Simulation summary

crystal, symmetry, case, method, remark, result
"Ir(111) carrying 0.25 ML fcc-site O in a (2×2) overlayer, with 7.9 F atoms per nm² adsorbed", -, 1.02 nm² surface cell, RPBE//r²SCAN+rVV10, "a rebuilt layer, which a real surface needn't reach; r2SCAN+rVV10 missed its lab check on level shifts", electronic work function 7.53 eV; Δφ vs. the unmodified surface 2.10 eV
TiSi2, "Fddd, No. 70", "self-supporting film (orientation (010), thickness 0.62 nm), a the smallest lattice constant and c the largest, thickness 9 atomic layers, Si outermost on each face with the cut 0.72 Å above the next Ti layer, ordered one-sided adsorption of 4.9 F atoms per square nanometer on top", PBEsol on rescaled r²SCAN geometries, this method missed its lab check on elements' work functions, WF (avg. of top and bottom faces) 5.21 eV
"I-adsorbed Ru(10-10) (θ = 4.4 I/nm², initially adsorbate-free surface)", -, 0.92 nm² surface cell, rev-vdW-DF2//r²SCAN+rVV10, r2SCAN+rVV10 missed its lab check on level shifts; r2SCAN+rVV10's magnetism here may be an artefact, electronic work function 4.79 eV; Δφ vs. the unmodified surface -0.22 eV
TaSi2, "P6222, No. 180", "isolated [0001] wire in vacuum, 0.87 nm in diameter,, modeled as a periodic Ta9Si18 cell of 27 atoms", PBEsol on rescaled r²SCAN geometries, this method missed its lab check on elements' work functions; partly reconstructed from the ideal cut, workfunction ϕ 4.38 eV
"Mo (211) surface, no adsorbates", -, 0.97 nm² surface cell, r²SCAN+rVV10, r2SCAN+rVV10's magnetism here may be an artefact, electronic work function 4.20 eV
"I-adsorbed Rh(100) (θ = 7.0 I/nm², initially adsorbate-free surface)", -, 1.15 nm² surface cell, r²SCAN+rVV10, its electronic state is in doubt; r2SCAN+rVV10's magnetism here may be an artefact; this method missed its lab check on level shifts, electronic work function 3.83 eV; Δφ vs. the unmodified surface -1.37 eV
"Cl-adsorbed Ta(110) (θ = 6.5 Cl/nm², initially adsorbate-free surface)", -, 0.92 nm² surface cell, rev-vdW-DF2//r²SCAN+rVV10, r2SCAN+rVV10 missed its lab check on level shifts, electronic work function 4.24 eV; Δφ vs. the unmodified surface -0.69 eV
"H-adsorbed Co(0001) (θ = 4.8 H/nm², initially adsorbate-free surface)", -, 0.63 nm² surface cell, rev-vdW-DF2//r²SCAN+rVV10, r2SCAN+rVV10 missed its lab check on level shifts, electronic work function 5.19 eV; Δφ vs. the unmodified surface -0.05 eV